adsorbed Ir(PF3) on Ir(111)
functional: rev-vdW-DF2
shortest Ir(adsorbate)–Ir(surface) bond length: 2.50 angstrom
intra-adsorbate Ir–P bond length: 2.17 angstrom
intra-adsorbate F–P bond length: 1.58 angstrom